Computed values

SnS with Na impurities at 10^19.6 cm⁻³, grown at 550 °C under conditions corresponding to 1 on a scale from anion-poor (0) to anion-rich (1) was studied in VASP (PBEsol) (remark: in holes, at the solubility limit), where its base-10 logarithm of the doping limit per cm³ equals 20.55.

GaSb strained by +0.9% and capped with Al$_4$AsSb$_3$, cation layer first was studied in our DFT code (LDA) (remark: positive if it keeps its carrier in the second material), where its valence-band offset ΔE$_v$ equals 0.446 eV and its conduction band edge offset equals 0.417 eV.

bismuth magnesium titanate (Bi$_2$MgTiO$_6$) (space group #14) was studied in r²SCAN, where its magnetic moment per atom equals 0.00 μB/atom.

Within HSE (33% exact exchange) defect energies with mass action, ZnTe with P impurities at 10^18 cm⁻³, grown at 900 °C under conditions corresponding to 0.4 on a scale from anion-poor (0) to anion-rich (1) is found to have a log10 hole carrier concentration (cm-3) of 17.87, a log10 of the compensating charge density in e/cm³ of 13.58 and a chemical-potential supersaturation of -0.574 eV.

Within r2SCAN+rVV10, Be$_2$PoTe (space group #156) (gap: HSE06, wavelength: 589, thickness: 500) is found to have a computed Kane energy at the minimum direct band gap of 3.40 eV.

Within r²SCAN, Ce2N2Te (space group I4/mmm) is found to have an atomic volume of 20.4 Å3/atom.

Within golden rule with model ε(q) on k·p from HSE with spin-orbit coupling, exact exchange interpolated by composition, GaSb (ε = +0.3%) is found to have a log₁₀ C$_n$ (direct Auger) of -30.42 cm⁶/s and a log₁₀ C$_p$ (direct Auger) of -28.57 cm⁶/s.

potassium hexafluoropalladate(IV) (K$_2$PdF$_6$) (space group #164) was studied in r2SCAN+rVV10, where its computed band gap equals 2.60 eV.

an In$_4$AsP$_3$ region 0.95 µm thick with a doping level of 1 × 10¹⁵ cm⁻³ was studied in GGA-PBEsol, where its energy above the parent binary compounds equals 4.5 meV atom⁻¹.

Within a fit to the RPA's screening (on r2SCAN's bands), lithium tetrachlorozincate (Li$_2$ZnCl$_4$) (space group #121) is found to have a reciprocal screening length of 1.24 Å⁻¹.

Si: the Si(001) surface with 1 N, 1 O and 1 Si added, structure adb1c7 was studied in r²SCAN, where its total energy change from the initial state equals -1.51 eV.

Within VASP (PBE), Cu on Cu(100) at +2% strain, at 560 K and 10 ML/s is found to have a terrace diffusion barrier of 0.575 eV, an activation barrier for downward interlayer transport of 0.671 eV, a common logarithm of the number of islands per square centimeter of 12.00, a bare area fraction of the seed at θ = 1 ML of 3.86 % and a fraction of atoms that exchange places with seed atoms of 0.0 %.

Cu$_4$Sm$_3$Si$_4$ (space group #71) was studied in r²SCAN, where its mass density equals 7.05 g/cm^3, its E$_{compound}$ − E$_{competing}$ phases equals 43 meV atom⁻¹ and its DOS at the Fermi level equals 0.22 per eV per atom.

Ca$_3$PBrCl$_2$ (space group #123) was studied in GGA-PBEsol, where its mass density equals 2.73 g/cm^3.

rubidium auride (RbAu) (space group #225) was studied in HSE, where its computed smallest direct gap equals 2.64 eV and its bandgap calculated with spin–orbit coupling (SOC) equals 2.60 eV.

A neutral vacancy on the Zn sublattice (VZn) in zinc-blende ZnS was studied in r²SCAN, where its vacancy-induced Δμ$_{tot}$ equals 1.56 μ_B.

Within r2SCAN+rVV10, BiScEu (space group #139) is found to have a mass density of 7.61 g/cm^3, an E$_{compound}$ − E$_{competing}$ phases of -17 meV atom⁻¹, a cohesion energy of 3.91 eV atom⁻¹ and a DOS at the Fermi level of 0.65 per eV per atom.

Within VASP (PBE, one k-point), a Si layer (2 µm, dopant density 1.2e15 atoms/cm³) containing Te–Ga defects is found to have a first defect level above the valence band maximum of 0.836 eV, a trap depth E$_c$ − E$_t$ of the last level of 0.318 eV and a log10 dark current of -19.6 A/cm².

Within r²SCAN, CaLi$_6$B$_8$O$_{16}$ (space group #3) is found to have an E$_f$ of -2.60 eV atom⁻¹.

Ta$_2$La$_3$N$_6$ (space group #139) was studied in r²SCAN, where its mass density equals 8.57 g/cm^3, its E$_{compound}$ − E$_{competing}$ phases equals -154 meV atom⁻¹, its cohesion energy equals 6.77 eV atom⁻¹ and its DOS at the Fermi level equals 0.16 per eV per atom.

Ba$_4$KB$_3$N$_6$ (space group #166) was studied in r²SCAN, where its mass density equals 4.36 g/cm^3, its E$_{compound}$ − E$_{competing}$ phases equals 8 meV atom⁻¹ and its cohesion energy equals 5.14 eV atom⁻¹.

Within r²SCAN, the (001) surface of LaScO3 (space group Imma) is found to have a surface energy γ of 1.33 J/m².

Within Quantum ESPRESSO (PBE, charged gate), F|Ge1Si2|CH3 at +1.5% strain with 17×10¹² holes per cm² is found to have an electric-field-induced change in E$_g$ of 95 meV and a capacitance-equivalent oxide thickness of 1.76 nm.

Within rev-vdW-DF2, TiCaBr$_6$ (space group #5) is found to have an E$_f$ of -1.50 eV atom⁻¹.

Within r²SCAN, ScZrAl6 (space group Fm-3m) is found to have a mass density of 3.64 g/cm^3, an E$_{compound}$ − E$_{competing}$ phases of 4 meV atom⁻¹, a cohesion energy of 4.41 eV atom⁻¹ and a DOS at the Fermi level of 0.26 per eV per atom.

Within HSE, TiK3F7 (space group R-3m) is found to have a computed band gap of 4.94 eV.

Within VASP (RPBE), the Pt/Cu/Ru(0001) slab at T = 190 °C with an applied strain of −0.2% is found to have a d-band centre position E$_d$ of -2.16 eV, a minimum exchange energy with the second layer of -0.07 eV, an adsorption energy per adsorbed CO of -0.918 eV, a CO–metal stretching vibration frequency in the atop geometry of 438 cm⁻¹ and a C–O stretching wavenumber of CO adsorbed at a top site of 2073 cm⁻¹.

Within r²SCAN, InNaI$_2$ (space group #166) is found to have an atomic volume of 38.3 Å3/atom.

Within HSE06 defect energies with mass action, WS$_2$ with Nb impurities at 10^20.4 cm⁻³, grown at 1000 °C under conditions corresponding to 0.85 on a scale from anion-poor (0) to anion-rich (1) is found to have a log10 hole carrier concentration (cm-3) of 20.40 and a chemical-potential supersaturation of -0.139 eV.

Within r²SCAN, MgPtAu (space group Pnma) is found to have an atomic volume of 16.2 Å3/atom.

Within r2SCAN+D3, LaRb$_2$BrF$_4$ (space group #123) is found to have an E$_f$ of -3.52 eV atom⁻¹.

a GaP region 1.7 µm thick with a doping level of 1 × 10¹⁵ cm⁻³ was studied in VASP (mBJ) (remark: an upper limit), where its tunneling current density at breakdown (log10) equals -20 A/cm².